bare anatase TiO2(101), Ti atom (in C9H21O3Ti; bonded to 3 O, and to 2 O of the surface) of the adsorbed product of the step Ti(OiPr)4 → Ti(OiPr)3* + OiPr*, coverage 0.86 per nm² by r2SCAN ΔSCF on r2SCAN+rVV10 geometries (remark: not checked against measurements; the product may have lower forms; less sure for a transition metal in a compound) => core-level Ti 2p3/2 binding-energy shift (relative to Ti bonded to 4 O in gaseous Ti(OiPr)4) 1.04 eV, initial-state part of the Ti 2p3/2 shift (relative to Ti bonded to 4 O in gaseous Ti(OiPr)4) 2.40 eV, final-state (screening) part of the Ti 2p3/2 shift (relative to Ti bonded to 4 O in gaseous Ti(OiPr)4) -1.36 eV